First-principles data

Task: estimate the GGA-PBEsol result for a (0001) slab of Rh3Ta (R-3m) (4.4 Å thick).
Answer: surface energy 2.6 J/m2